1. Al$_4$Ga$_4$P$_5$As$_3$ (Cm): PBE+D4 (remark: doubtful: it includes the strain energy of another functional's geometry) formation energy per atom -0.45 eV per atom